DFT results

SrBi2O4 [C2/m]
functional: HSE06
magnetic moment per atom: 0.00 μB/atom

Sc4Si3 [I-43d]
functional: r²SCAN
magnetic moment per atom: 0.00 μB/atom